When the recoil ejection of GeH from the surface of Si0.5Ge0.5(100), with OH on each dimer's Si and H on its Ge, on alternate sides of the row (kick along the outward normal to the group GeH as a whole, which has 1 Ge-Ge and 2 Ge-Si bonds to the surface and whose Ge lies 2.12 Å below the highest atom, 1.22 nm² cell at 0 K, one trajectory after a recoil of 8.166 eV) is calculated with r2SCAN molecular dynamics, the kinetic energy of the GeH along the normal (at 11.8 fs) is 7.22 eV, the kinetic energy of the GeH along the normal (at 23.8 fs) is 5.36 eV, the kinetic energy of the GeH along the normal (at 38.8 fs) is 3.33 eV, the kinetic energy of the GeH along the normal (at 57.32 fs) is 2.01 eV, the kinetic energy of the GeH along the normal (at 82.86 fs) is 1.21 eV and the kinetic energy of the GeH along the normal (at 112.17 fs) is 1.07 eV.